First-principles data

crystal  space group  system  theory  result  expt.
WO3  Pm-3m  +3% biaxial strain in the (001) plane, other dimensions held  PBE0@PBE  computed direct gap E<sub>g</sub>,dir 3.578 eV  unstrained WO3 (P21/c): smallest direct gap = 3.5 eV (direct optical gap, photoelectrochemical)
HfN  Fm-3m  on the lattice of TiN  GGA-PBEsol  average nearest-neighbor distance ⟨d<sub>NN</sub>⟩ 2.103 Å; ⟨d⟩ from the Hf site to its 6 NNs 2.103 Å  -